Simulation summary

DD-PBE0 + transition-state theory with r2SCAN prefactors run on H interstitial in amorphous In2O3, 180-atom cell, configuration 4 (remark: a learned potential made the glass; the activation energy is too high, to judge by measurements) finished: log D0 (base 10, D0 in cm²/s) from the Arrhenius relation D = D0 exp(-Ea/kT), q = +1, 100 to 400 °C = -0.9
HSE06 + transition-state theory with r2SCAN prefactors run on O vacancy in low-density a-InGaZnO4 (density 5.24 g/cm³), 168-atom cell, configuration 6 (remark: a learned potential made the glass; not checked against measurements; corrected for the glass's own relaxation) finished: log D0 (base 10, D0 in cm²/s) from the Arrhenius relation D = D0 exp(-Ea/kT), q = +2, 100 to 400 °C = 0.4